First-principles data

| crystal | symmetry | system | theory | remark | result |
|---|---|---|---|---|---|
| Rb3KS2 | P-4m2 | Bi_S, on 1 of 8 sublattice sites | PBEsol+D3(BJ) | doubtful: differences from other cells or methods may come from unequal k-meshes, smearings or other settings | largest spin moment on one atom 0.342 μB |
| RbRuF6 (rubidium hexafluororuthenate(V)) | - | thin (11-20)-oriented layer, thickness ≈ 8 Å, Br substituted for the outermost F | PBEsol | - | mean distance to the nearest neighbour 2.119 Å; height between the outermost atoms 8.016 Å; distance from a replaced site to the nearest atom of the rest of the film 2.375 Å |
| tau-manganese aluminum | P4/mmm | Ag_Mn, on 1 of 16 sublattice sites | PBEsol+DMFT | - | largest lasting moment of a d shell in the paramagnet 2.641 μB; largest instantaneous moment of a d shell 3.026 μB |
| VWCr2 | P4/mmm | Bi_W, on 1 of 8 sublattice sites | PBEsol | - | substitution energy 2.68 eV |
| CsReF8 (cesium octafluororhenate(VII)) | P4/nmm | Rb_Cs, on 1 of 4 sublattice sites | PET-OMat-S (machine-learned potential) | - | substitution energy 0.19 eV |
| YWB4 | Pbam | (0 1 0) facet, d_slab = 5.8 Å | r2SCAN | - | mean distance to the nearest neighbour 1.930 Å; distance between the film's outermost nuclei 4.149 Å; shortest distance between two atoms 1.676 Å |
| TlHgAsS3 | Cmce | - | SevenNet-0 (machine-learned potential) | - | formation energy -0.23 eV/atom |
| Ba4N2F | R-3m | As substituting for N, 1 in 8 | LDA | - | density of states within about 0.4 eV of the Fermi level 0.281 states/eV per atom |
| GeSiO4 | P-421m | (0 0 1) facet, d_slab = 11.2 Å | HSE06@PBE | - | ionization energy 7.74 eV |
| NiPbF6 | R-3 | (10-10) surface, 6.0 Å film | r2SCAN | - | ionization energy 8.25 eV |
| ZrSnSe4 | Cmc21 | two-dimensional (2D) nanosheet, number of layers: 2 | GW (G0W0 from r2SCAN) | - | calculated smallest direct gap 1.620 eV |
| tetradymite-type Sb2SeTe2 | - | W_Sb, on 1 of 14 sublattice sites | r2SCAN+rVV10 | - | lattice constant a 4.199 Å; lattice constant c 30.23 Å; mean distance from the doped site to its 6 nearest neighbours 2.715 Å; change in volume per atom -1.313 % |